1. Cu5SbAs2Se8 (P1), far pair: DFT (PBEsol) density of electronic states g(E) within roughly 0.4 eV on either side of the Fermi level 0.443 states/eV per atom, binding energy Eb of the defect pair (negative for attraction) -0.758 eV
2. Co3Ag2Al3 (C2), neutral Al-on-Ag antisite (next to 2 Ag, 6 Al and 4 Co), 32-atom cell: DFT (r2SCAN) density of electronic states g(E) within roughly 0.4 eV on either side of the Fermi level 0.405 states/eV per atom, spin polarization near EF -27.35 %, total magnetization of the cell 17.37 Bohr magnetons, maximum local spin moment 1.610 Bohr magnetons
3. Ba2IrAgN (P4/mmm), neutral N vacancy, 30-atom cell: DFT (r2SCAN) density of electronic states g(E) within roughly 0.4 eV on either side of the Fermi level 0.445 states/eV per atom
4. ScHf3Al8 (P3m1), lead replacing aluminum (Pb(Al)) (site 3 of 4), 1 out of 24: DFT (LDA) density of electronic states g(E) within roughly 0.4 eV on either side of the Fermi level 0.412 states/eV per atom
5. SrRuIrSi2 (I-4m2): DFT (PBEsol) density of electronic states g(E) within roughly 0.4 eV on either side of the Fermi level 0.419 states/eV per atom
6. LaRuIn5 (P4/mmm): r²SCAN-L density of electronic states g(E) within roughly 0.4 eV on either side of the Fermi level 0.442 states/eV per atom
7. Au2Cu4Sn3Bi3 (P3m1), neutral copper vacancy (V(Cu)) (site 1 of 4), supercell size: 36 atoms: HSE12s density of electronic states g(E) within roughly 0.4 eV on either side of the Fermi level 0.378 states/eV per atom
8. Sc8C3Se3O (R-3m), nitrogen replacing carbon (N(C)), 1 out of 6: DFT (LDA) density of electronic states g(E) within roughly 0.4 eV on either side of the Fermi level 0.424 states/eV per atom